* amorphous SiO2 film surface with an areal OH density of 4.1/nm², HfCl4 adsorbed on a full inhibitor layer of bis(dimethylamino)dimethylsilane (bound by SiMe2(NMe2)2 + H* → SiC4H12N* + C2H7N; 2.1 per nm²), 1.45 nm² cell: ωB97M-V//r2SCAN+rVV10 (remark: not checked against measurements; one patch of a glass that a learned potential made; the slab has a lower form) molecular adsorption energy (negative if bound) -1.35 eV
* amorphous HfO2 with 6.7 OH per nm², HfCl4 adsorbed on a full inhibitor layer of CF3COOH (bound by CF3COOH + OH* → C2O2F3* + H2O; 4.2 per nm²), less one molecule per cell,, 1.19 nm² cell: HSE06-D3(BJ)//r2SCAN+rVV10 (remark: not checked against measurements; one patch of a glass that a learned potential made) molecular adsorption energy (negative if bound) -0.79 eV